DFT results

GaAm2SbO7 in Imma, #74; DFT-r2SCAN; spontaneous magnetization 1.00 T